Q: What does a mean-field microkinetic model on optB88-vdW//rev-vdW-DF2 (worse than guessing on published processes) give for the EBCHDRu–purge–O₃–purge sequence for thermal ALD of Ru on a Ru(101̄5) substrate (doses: 10 Pa for 2 s then 100 Pa for 10 s, with 5 s purges, PhEt: ethylbenzene, chd: 1,3-cyclohexadiene) (remark: this model missed its lab check; every site acts as a step edge in the model; the precursor already loosens a ligand as it lands; the model has no sink for the precursor's carbon, so any that stays limits growth; saturation is unsure, as dense layers rebuild the surface; unlimited, CVD-like growth from an endless supply of gas, with solid C favoured)?
A: The net Ru growth per cycle at 300 °C is 1900 atoms/nm² and the net Ru growth per cycle at 400 °C is 5800 atoms/nm².